First-principles data

[r2SCAN on HSE06 geometries] 4H-SiC (space group P63mc), Pd on Si's site, 4H polytype, charge -1, spin 3/2, on the hexagonal site of Si, about C3v symmetry, nucleus: C with 4 Si at 1.88 to 1.89 Å, 4.77 Å from the atom with the most spin, mean of 3 alike: Voronoi spin population of the atom = 0.027 electrons
[PBEsol on HSE06 geometries] monoclinic HfO2 (space group P21/c), Nb on Hf's site next to S on O's site, charge 0, spin 1/2, on the O site with 3 Hf at a mean 2.08 Å, about C1 symmetry, nucleus: Hf with 7 O at 2.04 to 2.25 Å, 3.35 Å from the atom with the most spin: Voronoi spin population of the atom = 0.011 electrons